Compound  Symmetry  Case  Theory  Remark  Result
Ag2TcBr6  R-3, #148  isolated sheet, 2 layers  DFT-r2SCAN  -  D(E) averaged from about 0.2 eV below to about 0.2 eV above E_F 1.118 states/eV per atom
RbNa2Bi  Pmmn  -  DFT-r2SCAN  -  calculated band gap 0.26 eV
Mo4Cr2S4AsSe7  Pm, #6  close pair  GAM  doubtful: it includes the strain energy of another functional's geometry  binding energy E_b of the defect pair (negative for attraction) -0.194 eV
Fe5Co2Ni  I4/mmm, #139  neutral antisite Fe on the Ni sublattice, 32-atom cell  DFT-PBEsol  -  average displacement of first-nearest-neighbor atoms away from the defect site -0.012 Å; displacement d_max of the most displaced host atom 0.017 Å
MgCu2O4  Imma, #74  -  PBEsol+DMFT  -  highest long-lived on-site d-electron moment in the paramagnetic (PM) phase 0.511 μ_B; largest instantaneous d-shell moment m_inst 1.005 μ_B
CuTi2Te4  I41/amd  Sn substituting for Ti, 1 in 8  DFT-r2SCAN  -  lattice constant a 8.092 Å; lattice constant c 11.42 Å; mean dopant–neighbour distance over the 6 closest atoms 2.980 Å; relative change in mean atomic volume 1.851 %
YIn3Ir4O14  R-3m, #166  -  SevenNet-l3i5 (machine-learned potential)  -  polycrystalline transverse sound velocity 2.956 km s⁻¹; Debye temperature (elastic) 431.5 K
CdZn5Te6  Cm  -  DFT-PBEsol  -  E_form -0.38 eV/atom
In3Ga3P2As4  Pm  -  DFT-r2SCAN  -  E_form -0.40 eV/atom
Ba2Sr2Ga12Al3In  I4mm, #107  -  PET-OMat-S (machine-learned potential)  -  bulk modulus B 46 GPa
Ta10Nb3  P-1  (010) surface, 10.8 Å film  DFT-r2SCAN  -  ⟨d_NN⟩ 2.714 Å; height difference between the highest and lowest nuclei in the film 9.788 Å; shortest interatomic distance d_min 2.547 Å
HfNbZn2  P4/mmm, #123  Ta dopant on a Hf site, 1 in 8  HSE03  -  D(E) averaged from about 0.4 eV below to about 0.4 eV above E_F 0.456 states/eV per atom
CaLaAuCu  F-43m, #216  Y dopant on a Ca site, 1 in 8  DFT-PBEsol  -  substitution energy -0.13 eV
Ti4In  -  (010) surface slab, about 8 Å thick ({001} on the underlying tetragonal axes), with Tl for the outermost In  DFT-r2SCAN  -  magnetic moment 0.54 μ_B/atom
Sm3SbO3(001)  C2/m, #12  10.5 Å film  DFT-PBEsol  -  γ_surf 0.84 J/m2
IrCo  P-6m2, #187  -  DFT-PBEsol  -  magnetic moment 0.84 μ_B/atom